NaMoSi2O6 in C2/c was studied in r²SCAN+U, where its magnetization M equals 0.0 μB per atom.
Within r²SCAN+rVV10, Ag$_2$PuBr$_6$ in #14 is found to have a magnetization M of 0.4 μB per atom.